DFT results

When the (11$\bar{2}$0) facet of ordered AlP$_{0.5}$As$_{0.5}$ [R$\bar{3}$m] (5.4 Å thick layer) is calculated with SCAN+rVV10 (remark: doubtful: it includes the strain energy of another functional's geometry), the surface energy σ is 1.07 J/m^2.

When Ir$_{i}^{×}$ in InIrMg$_2$O$_6$ [R3] (calculated in a cell of 40 atoms) is calculated with DFT-PBEsol (remark: not the ground state), the total spin magnetic moment of the cell is 3 Bohr magnetons and the maximum local spin moment is 0.517 Bohr magnetons.

When P$_{Se}$ (site 1 of 2) in a sheet of ZrSe$_2$I$_2$ (1-in-12 replacement) is calculated with WC, the total spin magnetic moment of the cell is 1 Bohr magnetons and the maximum local spin moment is 0.340 Bohr magnetons.

We ran DFT-r2SCAN on Y2Ag2Mg3 [C2/m] and found that its avg. distance from Mg to its 5 NNs is 2.952 Å.